Calculated properties

clean (2 × 1) Ge(001) surface, band of the Ge-H stretch of GeH bonded to three Ge (one mode per cell) at the reacting site after the step GeH4(g) → GeH3* + H* (at the two atoms of one dimer (bare Ge and bare Ge)), cell covering 2.6 square nanometres; r2SCAN+rVV10 (remark: the product may have lower forms); wave number (harmonic) 2045 1/cm; ν_anh (Morse estimate) 1963 1/cm; harmonic freq. (deuterated, H → D) 1456 1/cm
zinc-blende InP (F-43m), Si on In's site next to interstitial H, charge 0, C3v symmetry, local vibrational mode: the 4th highest of 7, mostly of atoms other than the defect's H and Si; r2SCAN meta-GGA (remark: may lie within the host's longitudinal optical band); wave number within the harmonic approximation 350 1/cm; harmonic LVM frequency ω with ³⁰Si instead of ²⁸Si as the defect Si atom 350 1/cm
Si0.5Ge0.5(100), with OH on each dimer's Si and H on its Ge, on alternate sides of the row, gain peak (mostly the O-H stretch of weakly hydrogen-bonded OH bonded to Si) in the infrared difference spectrum (after less before, reacting groups only, field normal to the surface, 20 cm-1 line width) of the step O-H* + HfCl4 → O-HfCl3* + HCl, 1.2 nm² cell; r2SCAN+rVV10 (remark: one random arrangement of the alloy; the product may have lower forms); wave number (harmonic) 3763 1/cm
hydroxylated (-111) surface of monoclinic HfO2 with 2.3 terminal OH/nm² and 2.3 bridging OH/nm², band of the torsion of OH bonded to Hf (mixed with the motion of the slab's own bonds; one mode per cell) at the reacting site before the step O-H* + Si2Cl6 → O-Si(SiCl3)Cl2* + HCl (SiCl3 = trichlorosilyl), cell covering 1.3 square nanometres; rev-vdW-DF2 (remark: such values missed their lab check in r2SCAN+rVV10; less sure, as it couples to atoms that were held); wave number (harmonic) 544 1/cm